Calculated properties

- Hf2CoNi9 (space group P4/mmm, no. 123): r2SCAN formation energy -0.3 eV atom⁻¹
- TiW2Te2Se4 (space group P3m1, no. 156): r2SCAN+rVV10 formation energy -0.6 eV atom⁻¹